First-principles data

amorphous hafnium barium oxide (Hf0.7Ba0.3O1.7) by r²SCAN (remark: a learned potential made the glass) => static dielectric constant ε0 16.0